Crystal; Space group; Theory; ΘD (elastic) [K]
CsKAgSb; P2_1/m; BEEF-vdW; 127.2
NbZn2Ga; P4/mmm; HSE06; 443.6